Calculated properties

Task: estimate the r2SCAN result for tetragonal Rh4NiMg5 (P4/mmm, #123).
Answer: formation energy -0.40 eV per atom

Q: What does r²SCAN+rVV10 give for monoclinic ordered CdSnSb1.5As0.5 (C2, #5)?
A: The formation energy is -0.08 eV per atom.

Task: estimate the r2SCAN result for orthorhombic In2Ir2Mg (Immm, #71).
Answer: formation energy -0.32 eV per atom

Q: What does r2SCAN give for trigonal Ti3SiCN (P-3m1, #164)?
A: The formation energy is -1.22 eV per atom.

Q: What does r2SCAN give for tetragonal Ni4Hf3As4 (I-42m, #121)?
A: The formation energy is -0.76 eV per atom.

Q: What does r2SCAN give for monoclinic SnIn2K2O6 (C2/m, #12)?
A: The formation energy is -1.86 eV per atom.

Q: What does r2SCAN give for Ca2Ir2Ga3 (C2/m)?
A: The formation energy is -0.68 eV per atom.

Q: What does r2SCAN give for rhombohedral Al2Ag4Mg (R-3m, #166)?
A: The formation energy is -0.04 eV per atom.